Computed values

crystal, space group, case, functional, result
TiTaO4, P-4m2, on the lattice of YTaO4, GGA-PBE, magnetic moment per atom 0.2 Bohr magnetons per atom
Pb4SnS4Te, R3m, +4.5% uniaxial strain along [010], PET-OMat-S (machine-learned potential), mean atomic volume 29 Å³/atom
zinc-blende InAs, -, "+1.5% uniaxial strain along [111], other dimensions held", GFN1-xTB (tight binding), ΔE vs. the undeformed cell 1.525 meV per atom; uniaxial stress (tension positive) 1.163 GPa
tetragonal In2 O6 Si1 Zn1, "I4/m, tetragonal", -, DFT-LDA, lattice parameter a 5.323 Å; unit-cell edge length c 7.066 Å; ρ 6.952 g/cc; mean distance to the closest neighbouring atom 1.852 Å